Simulation summary

Pd5P in #12 | r2SCAN | compression modulus 150 GPa